DFT results

When diboron trisulfide in No. 36 (+1% uniaxial strain along [100], other dimensions held) is calculated with PBEsol, the lowest optical phonon frequency at Γ (imaginary shown as negative) is 153.2 cm^-1, the average high-frequency dielectric constant is 7.486 and the static refractive index n(0) averaged over directions is 2.736.
We ran r2SCAN+SOC on CsTlGeCl5Br in No. 44 and found that its computed band gap is 2.00 eV.
We ran PBEsol on BeHgS2 in No. 160 (remark: doubtful) and found that its average high-frequency dielectric constant is 7.815 and its static refractive index n(0) averaged over directions is 2.796.
We ran r2SCAN on MgHgZn2Se4 in No. 156 and found that its electron band mass is 0.11 m₀.
When MgZn2S3 in I-4m2 (at 2 GPa) is calculated with r2SCAN, the lattice parameter a is 3.834 angstrom, the unit cell dimension c is 16.32 angstrom, the calculated density is 3.477 g/cm^3, the mean NN distance is 2.337 angstrom, the distance from sulfur to the closest atom in its first coordination shell is 2.322 angstrom and the longest S–neighbour distance in the first coordination sphere is 2.405 angstrom.
We ran TM on NaInS2 in No. 122 (remark: doubtful: it relaxed to a cell whose proportions differ from the given one's by over 8%) and found that its computed band gap is 2.08 eV. As measured, NaInS2 (R-3m) has a band gap of 2.3 eV.
When YNiCuZn in No. 160 is calculated with PBEsol, the bulk modulus B is 94 GPa.
We ran r2SCAN on ScHfMo4 in No. 216 (at 5 GPa) and found that its V/N is 17.5 A^3/atom.
When ScAuCu in No. 63 (on the lattice of ScNiCu) is calculated with BLYP, the DOS near E_F (about ±0.2 eV) is 0.499 states/eV per atom.
When Hg3In3As2PSe3 in No. 8 is calculated with HISS+SOC, the V/N is 27.6 A^3/atom.
When Ba3Zr2PbO9 in No. 164 (-2.25% biaxial strain in the (0001) plane) is calculated with MACE-MPA-0 (machine-learned potential), the energy difference ΔE with respect to the unstrained lattice is 12.37 meV atom⁻¹ and the average in-plane stress (σ_xx + σ_yy)/2 (tensile > 0) is -5.726 GPa.
When InAl2SbAs2 in No. 71 is calculated with HSE06, the lowest optical phonon frequency at Γ (imaginary shown as negative) is -149.3 cm^-1.
When Hf3Ru2Ni in P4/mmm is calculated with r2SCAN, the V/N is 16.5 A^3/atom.
We ran PBEsol on LaO2 in No. 12 and found that its energy relative to the Immm phase is -76.28 meV atom⁻¹.
When CaZrSiGeO7 in No. 1 is calculated with LDA, the electron band mass is 0.55 m₀.
We ran r2SCAN on La5LiS8 in No. 82 and found that its lowest optical phonon frequency at Γ (imaginary shown as negative) is -40.81 cm^-1, its average high-frequency dielectric constant is 6.886, its static refractive index n(0) averaged over directions is 2.624 and its optical birefringence (extraordinary minus ordinary) is 0.024.